Calculated properties

1. the aqueous cleavage of the Si-Si bond of Si(OH)3-SiH3 (a cluster model of silicon) by water, 4 further explicit waters, in pure water, an alternative to the lowest path found, associative path: ωB97M-V/C-PCM//B3LYP-D4 (remark: this method missed its lab check) Gibbs free energy of activation ΔG‡ at 25 °C for the greatest climb from the reactants or any previously reached minimum 101.6 kJ mol⁻¹
2. water attack on cluster-modeled SiGe (Ge(SiH3)(OH)2-SiH3) with Ge-Si bond rupture in aqueous solution, pure water, 3 explicit water molecules added, via the associative pathway: DLPNO-CCSD(T)/CBS//B3LYP-D4 plus ωB97M-V/SMD solvation (remark: this method missed its lab check; ωB97M-V's barriers for Ge and SiGe are far above those from measured etch rates) Gibbs free energy of activation ΔG‡ at 25 °C for the greatest climb from the reactants or any previously reached minimum 174.9 kJ mol⁻¹, log10 of the Eyring rate constant per bond (s⁻¹) in pure water at 25 °C -17.9